Relaxed structures from a DFT study of interstitial As at the perfect 60° dislocation in Si (Fd-3m)

They can include metastable forms and reference structures, such as a clean host or a free molecule. Learned potentials proposed many of the starting structures, and made any amorphous part.

The defect in the dipole's cell (AsSi576, charge +1, net moment 1.1 μB), relaxed in r2SCAN:
577
Lattice="18.2425 -18.9558 -1.0481 21.6862 18.9558 0.6063 0 0 15.3992" pbc="T T T"
Si 23.805 -0.403 -0.187
Si 25.947 0.443 -0.191
Si 17.607 -2.758 -0.068
Si 19.832 -16.202 0.01
Si 22.112 -15.41 0.021
Si 20.031 -6.72 0.045
Si 22.238 -5.928 0.042
Si 15.46 -3.595 0.002
Si 22.052 -3.563 -0.042
Si 24.248 -2.748 -0.031
As 29.989 -1.878 -0.03
Si 15.553 -15.377 0.065
Si 15.664 -13.041 0.135
Si 22.264 -13.046 0.07
Si 24.533 -12.293 0.109
Si 17.863 -12.23 0.087
Si 17.89 -9.877 0.105
Si 24.557 -9.909 0.104
Si 20.097 -9.081 0.079
Si 13.491 -6.833 0.142
Si 26.758 -6.729 0.112
Si 15.631 -5.947 0.082
Si 28.486 -3.596 0.053
Si 11.295 -3.176 0.138
Si 13.535 -9.15 0.172
Si 26.803 -9.127 0.163
Si 29.005 -5.911 0.177
Si 11.336 -9.882 0.343
Si 10.893 -0.928 0.328
Si 32.163 -2.458 0.419
Si 9.125 -6.141 0.48
Si 38.824 -0.421 0.515
Si 32.518 -0.138 0.463
Si 34.717 0.538 0.522
Si 6.912 -6.787 0.605
Si 9.143 -3.856 0.59
Si 35.036 2.84 0.733
Si 5.002 -2.745 0.756
Si 30.796 3.84 0.9
Si 33.023 6.769 0.879
Si 5.446 -0.409 0.968
Si 7.716 0.315 1.036
Si 1.167 0.411 0.974
Si 30.808 6.124 1.005
Si 29.092 0.838 1.136
Si 8.405 2.624 1.132
Si 28.596 9.863 1.14
Si 28.658 3.102 1.332
Si 10.843 3.295 1.34
Si 10.841 5.748 1.294
Si 26.443 6.803 1.333
Si 13.086 9.065 1.313
Si 26.399 9.124 1.307
Si 24.308 13.065 1.35
Si 17.675 5.916 1.434
Si 24.296 5.931 1.398
Si 13.093 6.639 1.358
Si 19.888 6.71 1.433
Si 19.837 9.074 1.403
Si 15.344 9.864 1.377
Si 22.05 9.876 1.378
Si 22.101 12.236 1.398
Si 15.402 12.258 1.377
Si 17.677 13.025 1.417
Si 24.473 15.417 1.421
Si 15.619 2.73 1.494
Si 22.307 2.747 1.542
Si 17.828 3.55 1.515
Si 24.461 3.578 1.477
Si 17.874 15.392 1.471
Si 20.152 16.191 1.479
Si 13.969 -0.451 1.671
Si 20.523 -0.41 1.724
Si 27.175 -0.304 1.747
Si 16.108 0.393 1.66
Si 22.702 0.404 1.731
Si 18.726 -3.567 1.876
Si 14.365 -2.802 1.92
Si 20.905 -2.76 1.866
Si 16.547 -16.227 1.976
Si 18.777 -15.397 1.95
Si 18.933 -13.037 2.004
Si 21.168 -12.242 1.997
Si 21.206 -9.875 2.006
Si 16.791 -9.094 2.035
Si 23.439 -9.093 2.022
Si 16.725 -6.741 2.009
Si 23.385 -6.715 1.983
Si 18.908 -5.927 1.964
Si 25.612 -5.905 2.022
Si 12.356 -3.908 2.044
Si 25.399 -3.525 1.971
Si 27.602 -2.656 2.025
Si 14.582 -12.253 2.069
Si 14.608 -9.919 2.096
Si 27.964 -9.924 2.108
Si 30.219 -6.622 2.14
Si 12.429 -6.189 2.119
Si 32.526 -5.877 2.242
Si 10.232 -9.164 2.304
Si 31.243 0.716 2.253
Si 10.225 -6.864 2.366
Si 32.795 -3.503 2.392
Si 35.099 -2.751 2.394
Si 8.127 -2.947 2.547
Si 35.569 -0.406 2.459
Si 37.824 0.388 2.471
Si 5.866 -5.965 2.552
Si 5.944 -3.639 2.652
Si 33.974 3.633 2.676
Si 10.847 -0.894 2.772
Si 31.769 2.947 2.767
Si 34.06 5.958 2.78
Si 2.209 -0.397 2.902
Si 4.492 0.406 2.938
Si 8.571 -0.666 2.957
Si 4.962 2.743 2.995
Si 29.715 6.824 2.977
Si 29.694 9.126 3.038
Si 7.305 3.466 3.06
Si 7.419 5.856 3.092
Si 27.554 6.026 3.238
Si 9.708 6.599 3.196
Si 11.96 9.901 3.22
Si 25.311 9.927 3.225
Si 12.148 2.631 3.32
Si 14.285 5.882 3.305
Si 16.52 6.695 3.346
Si 23.191 6.724 3.321
Si 16.483 9.075 3.312
Si 23.137 9.079 3.297
Si 18.723 9.861 3.328
Si 18.781 12.23 3.341
Si 25.348 12.255 3.261
Si 21.023 13.029 3.334
Si 25.559 2.787 3.419
Si 14.394 3.5 3.382
Si 21.174 3.558 3.447
Si 27.657 3.697 3.355
Si 21.006 5.917 3.364
Si 21.216 15.39 3.397
Si 23.455 16.22 3.375
Si 12.686 0.312 3.5
Si 18.988 2.752 3.462
Si 17.211 -0.418 3.627
Si 19.375 0.404 3.621
Si 23.907 -0.392 3.679
Si 26.083 0.476 3.677
Si 15.469 -3.598 3.848
Si 22.043 -3.56 3.825
Si 11.216 -2.995 3.849
Si 17.614 -2.762 3.791
Si 19.84 -16.193 3.866
Si 15.479 -15.427 3.903
Si 22.117 -15.393 3.874
Si 22.275 -13.028 3.921
Si 17.841 -12.251 3.936
Si 20.09 -9.088 3.929
Si 20.029 -6.723 3.895
Si 15.63 -5.953 3.938
Si 22.238 -5.926 3.896
Si 29.059 -3.325 3.938
Si 24.239 -2.745 3.861
Si 15.632 -13.073 3.975
Si 24.546 -12.266 3.958
Si 17.88 -9.891 3.955
Si 24.585 -9.875 3.954
Si 26.84 -9.077 4.013
Si 13.504 -6.871 4.048
Si 26.82 -6.654 3.964
Si 29.073 -5.766 4.028
Si 13.539 -9.18 4.053
Si 11.333 -9.902 4.2
Si 31.516 -2.627 4.189
Si 32.095 -0.295 4.206
Si 9.134 -6.096 4.316
Si 34.436 0.419 4.332
Si 6.922 -6.76 4.446
Si 9.136 -3.798 4.412
Si 38.848 -0.424 4.384
Si 5.027 -2.746 4.624
Si 34.937 2.744 4.567
Si 33.014 6.748 4.739
Si 1.165 0.421 4.827
Si 30.808 3.784 4.772
Si 5.548 -0.422 4.86
Si 30.801 6.082 4.866
Si 7.889 0.293 4.974
Si 8.439 2.629 4.993
Si 28.598 9.888 4.984
Si 10.848 5.752 5.149
Si 26.429 6.843 5.127
Si 26.395 9.156 5.127
Si 10.859 3.303 5.199
Si 24.297 5.936 5.241
Si 13.098 6.64 5.211
Si 13.087 9.064 5.166
Si 15.345 9.864 5.229
Si 22.051 9.875 5.23
Si 15.394 12.257 5.229
Si 24.314 13.06 5.211
Si 15.607 2.731 5.34
Si 28.723 2.97 5.319
Si 24.45 3.581 5.33
Si 17.671 5.913 5.286
Si 19.886 6.708 5.286
Si 19.837 9.073 5.255
Si 22.103 12.236 5.252
Si 17.676 13.021 5.269
Si 24.488 15.416 5.287
Si 20.173 16.188 5.346
Si 22.298 2.753 5.386
Si 17.823 3.545 5.365
Si 17.909 15.385 5.352
Si 13.835 -0.496 5.493
Si 16.001 0.383 5.494
Si 22.704 0.41 5.548
Si 20.537 -0.41 5.556
Si 18.724 -3.571 5.734
Si 20.901 -2.76 5.725
Si 27.244 -0.322 5.673
Si 16.517 -16.23 5.815
Si 18.759 -15.401 5.796
Si 21.166 -12.24 5.847
Si 23.401 -6.705 5.831
Si 18.913 -5.929 5.815
Si 12.278 -3.738 5.805
Si 25.52 -3.509 5.782
Si 14.361 -2.805 5.756
Si 27.778 -2.643 5.834
Si 18.927 -13.04 5.853
Si 14.592 -12.275 5.923
Si 21.21 -9.872 5.855
Si 16.792 -9.095 5.886
Si 23.448 -9.085 5.87
Si 16.732 -6.741 5.86
Si 12.379 -6.062 5.934
Si 25.636 -5.89 5.869
Si 14.622 -9.95 5.955
Si 27.971 -9.912 5.958
Si 30.223 -6.608 5.982
Si 10.235 -9.143 6.145
Si 32.515 -5.863 6.092
Si 32.64 -3.471 6.132
Si 10.215 -6.842 6.206
Si 35 -2.749 6.194
Si 31.381 0.652 6.222
Si 35.483 -0.414 6.256
Si 37.77 0.388 6.291
Si 5.885 -5.96 6.407
Si 8.193 -2.947 6.419
Si 29.099 0.87 6.404
Si 5.994 -3.631 6.514
Si 34.003 3.625 6.536
Si 31.816 2.935 6.637
Si 34.072 5.951 6.633
Si 2.195 -0.394 6.737
Si 4.457 0.419 6.75
Si 4.965 2.751 6.838
Si 29.707 6.846 6.816
Si 8.777 -0.724 6.913
Si 7.308 3.484 6.901
Si 7.422 5.87 6.937
Si 29.697 9.145 6.878
Si 9.709 6.611 7.045
Si 27.579 3.881 7.128
Si 27.503 6.164 7.058
Si 23.144 9.079 7.147
Si 11.96 9.912 7.069
Si 25.329 9.903 7.084
Si 25.367 12.241 7.116
Si 12.152 2.6 7.179
Si 14.392 3.49 7.236
Si 14.282 5.875 7.158
Si 21.013 5.916 7.215
Si 16.516 6.692 7.198
Si 23.2 6.725 7.171
Si 16.479 9.073 7.163
Si 18.719 9.858 7.18
Si 18.774 12.226 7.193
Si 21.017 13.024 7.186
Si 23.448 16.223 7.225
Si 18.989 2.752 7.311
Si 25.562 2.787 7.257
Si 21.177 3.556 7.299
Si 21.217 15.384 7.258
Si 17.206 -0.413 7.44
Si 12.751 0.287 7.423
Si 19.383 0.405 7.449
Si 23.815 -0.402 7.512
Si 25.959 0.437 7.506
Si 17.589 -2.758 7.629
Si 19.833 -16.199 7.71
Si 22.117 -15.401 7.721
Si 20.034 -6.722 7.745
Si 22.245 -5.925 7.742
Si 15.446 -3.596 7.7
Si 22.083 -3.56 7.656
Si 24.297 -2.741 7.672
Si 15.486 -15.431 7.765
Si 15.636 -13.08 7.834
Si 22.276 -13.032 7.769
Si 17.841 -12.25 7.787
Si 24.549 -12.268 7.809
Si 17.883 -9.89 7.804
Si 24.589 -9.873 7.805
Si 20.093 -9.086 7.778
Si 13.488 -6.834 7.841
Si 26.833 -6.645 7.816
Si 15.626 -5.948 7.781
Si 29.085 -3.303 7.833
Si 11.295 -3.176 7.838
Si 13.532 -9.151 7.872
Si 26.845 -9.071 7.864
Si 29.088 -5.755 7.883
Si 11.334 -9.882 8.042
Si 10.895 -0.928 8.028
Si 31.539 -2.63 8.066
Si 9.125 -6.139 8.179
Si 38.814 -0.422 8.215
Si 32.237 -0.321 8.15
Si 34.514 0.399 8.22
Si 6.912 -6.786 8.305
Si 9.143 -3.855 8.289
Si 34.953 2.735 8.43
Si 5.014 -2.746 8.456
Si 30.797 3.838 8.596
Si 33.021 6.769 8.578
Si 5.455 -0.41 8.667
Si 7.723 0.315 8.735
Si 1.163 0.413 8.675
Si 30.807 6.123 8.702
Si 8.41 2.625 8.831
Si 28.595 9.865 8.84
Si 29.051 0.902 8.855
Si 28.642 3.152 9.034
Si 10.845 3.297 9.04
Si 10.843 5.75 8.994
Si 26.439 6.811 9.034
Si 13.085 9.067 9.013
Si 26.397 9.13 9.007
Si 24.311 13.061 9.049
Si 17.675 5.917 9.134
Si 24.295 5.93 9.097
Si 13.094 6.641 9.058
Si 19.888 6.709 9.133
Si 19.838 9.072 9.103
Si 15.341 9.871 9.077
Si 22.051 9.872 9.077
Si 22.103 12.231 9.097
Si 15.387 12.268 9.078
Si 17.665 13.027 9.117
Si 24.489 15.412 9.121
Si 15.619 2.731 9.193
Si 22.305 2.749 9.239
Si 17.827 3.551 9.215
Si 24.461 3.576 9.177
Si 17.837 15.396 9.171
Si 20.131 16.191 9.18
Si 13.969 -0.45 9.371
Si 20.522 -0.409 9.418
Si 16.107 0.394 9.359
Si 22.702 0.407 9.425
Si 20.889 -2.761 9.539
Si 27.18 -0.296 9.458
Si 18.765 -15.398 9.644
Si 18.714 -3.569 9.56
Si 25.516 -3.5 9.63
Si 14.36 -2.801 9.621
Si 16.529 -16.234 9.669
Si 18.93 -13.038 9.7
Si 21.168 -12.238 9.694
Si 21.212 -9.87 9.702
Si 16.786 -9.098 9.732
Si 23.449 -9.081 9.718
Si 16.721 -6.745 9.705
Si 23.404 -6.702 9.678
Si 18.903 -5.929 9.658
Si 25.638 -5.884 9.714
Si 12.352 -3.908 9.745
Si 27.767 -2.612 9.698
Si 14.574 -12.261 9.765
Si 14.604 -9.925 9.793
Si 27.97 -9.918 9.807
Si 30.222 -6.616 9.835
Si 12.428 -6.189 9.819
Si 10.231 -9.161 10.003
Si 32.513 -5.869 9.954
Si 32.628 -3.481 10.016
Si 31.178 0.71 9.977
Si 10.224 -6.862 10.066
Si 34.994 -2.754 10.059
Si 35.515 -0.424 10.142
Si 8.132 -2.948 10.249
Si 37.786 0.384 10.156
Si 5.867 -5.966 10.252
Si 5.949 -3.64 10.353
Si 33.959 3.617 10.369
Si 10.849 -0.895 10.473
Si 31.755 2.937 10.466
Si 34.054 5.946 10.475
Si 2.217 -0.398 10.593
Si 4.498 0.407 10.633
Si 8.574 -0.666 10.657
Si 4.966 2.745 10.692
Si 29.714 6.826 10.675
Si 29.694 9.128 10.737
Si 7.308 3.468 10.757
Si 7.423 5.859 10.79
Si 27.549 6.04 10.94
Si 9.709 6.603 10.894
Si 11.959 9.907 10.919
Si 25.312 9.926 10.928
Si 12.149 2.63 11.02
Si 14.286 5.882 11.004
Si 16.519 6.697 11.046
Si 23.192 6.723 11.021
Si 16.481 9.079 11.011
Si 23.138 9.077 10.997
Si 18.722 9.86 11.026
Si 18.777 12.229 11.036
Si 25.349 12.253 10.962
Si 21.022 13.027 11.03
Si 25.559 2.788 11.121
Si 14.395 3.499 11.082
Si 21.174 3.557 11.147
Si 27.65 3.716 11.065
Si 21.006 5.916 11.064
Si 21.226 15.387 11.079
Si 23.463 16.219 11.065
Si 12.688 0.312 11.201
Si 18.988 2.752 11.16
Si 17.211 -0.418 11.325
Si 19.375 0.404 11.317
Si 23.902 -0.388 11.372
Si 26.082 0.476 11.389
Si 15.47 -3.599 11.544
Si 22.025 -3.564 11.476
Si 17.615 -2.763 11.484
Si 24.213 -2.746 11.472
Si 19.84 -16.194 11.555
Si 15.476 -15.428 11.6
Si 22.117 -15.394 11.566
Si 22.274 -13.029 11.616
Si 17.839 -12.252 11.632
Si 20.088 -9.09 11.623
Si 20.025 -6.726 11.587
Si 15.63 -5.953 11.635
Si 22.233 -5.929 11.582
Si 11.217 -2.995 11.553
Si 15.631 -13.074 11.671
Si 24.545 -12.268 11.654
Si 17.878 -9.892 11.65
Si 24.583 -9.877 11.651
Si 13.538 -9.181 11.75
Si 26.838 -9.079 11.711
Si 13.504 -6.872 11.746
Si 26.817 -6.657 11.663
Si 29.069 -5.768 11.727
Si 29.035 -3.326 11.701
Si 11.332 -9.902 11.896
Si 31.498 -2.621 11.943
Si 32.078 -0.29 11.928
Si 9.134 -6.095 12.017
Si 34.427 0.418 12.034
Si 6.923 -6.76 12.147
Si 9.137 -3.797 12.116
Si 38.849 -0.425 12.054
Si 5.027 -2.747 12.322
Si 34.933 2.744 12.262
Si 33.012 6.747 12.433
Si 1.166 0.42 12.509
Si 30.802 3.784 12.471
Si 5.549 -0.422 12.557
Si 30.799 6.081 12.562
Si 7.889 0.293 12.673
Si 8.439 2.629 12.691
Si 28.599 9.887 12.685
Si 10.848 5.751 12.847
Si 26.43 6.844 12.835
Si 26.396 9.157 12.831
Si 10.859 3.303 12.898
Si 24.297 5.938 12.942
Si 13.098 6.639 12.908
Si 13.088 9.062 12.862
Si 15.344 9.868 12.928
Si 22.05 9.875 12.929
Si 22.103 12.236 12.948
Si 15.392 12.263 12.932
Si 24.314 13.06 12.91
Si 15.608 2.73 13.041
Si 28.722 2.945 13.003
Si 24.45 3.583 13.031
Si 17.672 5.912 12.984
Si 19.886 6.707 12.985
Si 19.837 9.073 12.953
Si 17.675 13.021 12.965
Si 17.904 15.386 12.988
Si 24.488 15.416 12.983
Si 20.172 16.188 13.009
Si 22.298 2.753 13.086
Si 17.824 3.544 13.065
Si 13.837 -0.497 13.194
Si 16.003 0.381 13.194
Si 22.7 0.409 13.246
Si 20.535 -0.411 13.251
Si 18.731 -3.57 13.424
Si 25.341 -3.549 13.411
Si 20.908 -2.76 13.404
Si 27.223 -0.344 13.387
Si 16.533 -16.222 13.506
Si 18.769 -15.4 13.489
Si 18.928 -13.04 13.549
Si 21.163 -12.247 13.544
Si 23.372 -6.728 13.524
Si 18.916 -5.928 13.511
Si 12.284 -3.739 13.507
Si 14.367 -2.806 13.457
Si 27.526 -2.718 13.455
Si 14.599 -12.266 13.621
Si 21.199 -9.881 13.551
Si 16.797 -9.091 13.583
Si 23.432 -9.104 13.566
Si 16.734 -6.738 13.557
Si 12.381 -6.063 13.635
Si 25.595 -5.921 13.555
Si 14.626 -9.943 13.653
Si 27.966 -9.918 13.656
Si 30.222 -6.617 13.672
Si 10.236 -9.146 13.844
Si 32.525 -5.858 13.807
Si 32.783 -3.471 13.791
Si 10.216 -6.844 13.905
Si 35.098 -2.743 13.862
Si 35.536 -0.395 13.937
Si 37.808 0.393 13.974
Si 31.424 0.675 13.953
Si 5.884 -5.96 14.107
Si 8.19 -2.947 14.121
Si 29.117 0.841 14.086
Si 5.989 -3.63 14.215
Si 34.019 3.644 14.232
Si 31.83 2.962 14.34
Si 34.078 5.965 14.328
Si 2.188 -0.393 14.428
Si 4.453 0.417 14.444
Si 4.961 2.749 14.534
Si 29.707 6.843 14.515
Si 8.774 -0.723 14.614
Si 7.305 3.481 14.597
Si 7.418 5.866 14.635
Si 29.698 9.142 14.578
Si 9.708 6.606 14.742
Si 27.595 3.858 14.828
Si 27.508 6.145 14.759
Si 23.143 9.08 14.847
Si 11.962 9.906 14.765
Si 25.328 9.904 14.787
Si 25.366 12.242 14.817
Si 12.151 2.599 14.879
Si 14.392 3.489 14.936
Si 14.282 5.874 14.857
Si 21.013 5.915 14.915
Si 16.516 6.691 14.896
Si 23.2 6.726 14.871
Si 16.48 9.071 14.86
Si 18.719 9.859 14.877
Si 18.777 12.227 14.888
Si 21.017 13.026 14.881
Si 21.207 15.386 14.939
Si 23.439 16.224 14.915
Si 18.991 2.75 15.011
Si 25.562 2.791 14.957
Si 21.178 3.555 15.001
Si 17.209 -0.414 15.141
Si 12.75 0.285 15.122
Si 19.386 0.402 15.15
